Formula	Space group	Case	Theory	Remark	Result
Pd9Ni2Te	P4/mmm	Mn substitutional on Pd (site 2 of 4), site fraction 1/18	r2SCAN	doubtful: the cells may be in different spin or electronic states, so their differences needn't come from the stated change	unit-cell edge length a 3.907 Å; c-axis lattice parameter 11.75 Å; average of the 12 shortest interatomic distances from the doping site 2.716 Å; change in cell volume per atom 0.306 %
SiSe	Cmc21	2D sheet, thickness of 2 layers	HISS	-	calculated E_gap 1.4 eV
ScSiSe3	R-3	2D sheet, thickness of 4 layers	rVV10	-	cleavage energy 0.4 J/m^2
Li2CaMgCl6	R3	Cu substituting for Ca, 1 in 4	r2SCAN+rVV10	-	total spin magnetic moment of the cell 1 μB; max. atomic spin moment m_s 0.596 μB
Sr2Ag2ZrS5	C2/m	neutral Sr vacancy, 30-atom cell, from the pure elements	PBEsol	-	formation energy E_f 5.6 eV
RhCu5	R32	neutral missing Cu atom (next to 10 Cu and 2 Rh), calculated in a cell of 24 atoms	HSE12s	-	near-Fermi-level density of states (DOS, window half-width ≈ 0.4 eV) 0.288 states/eV per atom
Ta3PbS6	P63/mcm	neutral Pb-on-S antisite, 40-atom cell	HSE06	-	near-Fermi-level density of states (DOS, window half-width ≈ 0.4 eV) 0.238 states/eV per atom
In3GaN4	P-4m2	neutral missing In atom (site 1 of 2), 32 atoms per supercell, pure elements as reference	r2SCAN+rVV10	doubtful: it includes the strain energy of another functional's geometry	formation energy E_f 6.3 eV